First-principles data

compound	space group	case	functional	average nearest-neighbor distance [Å]	separation of the film's two opposite outermost atomic planes [Å]	closest atom–atom distance [Å]
β-iron monoboride (001) surface	Pnma	t_film = 6.0 Å	DFT (PBE)	1.902	4.929	1.671
In2AlP2Sb	Imm2	(010) surface, 4.3 Å film	DFT (r2SCAN)	2.462	5.586	2.363
Al2AsGaP2 (11-20) surface	P3m1	t_film = 7.9 Å	DFT (PBE)	2.369	6.652	2.333
Al4CuPt (11-20) surface	R-3m	t_film = 6.2 Å	DFT (PBEsol)	2.471	4.082	2.446